Simulation summary

crystal & functional & remark & thermochemical threshold energy at 0 K [eV] \\
\hline
gas-phase dissociative electron attachment e⁻ + VH(vinyl)3 → V(vinyl)3 + H⁻ & ωB97M-V//ωB97X-D3(BJ) & not checked against measurements & 1.09 \\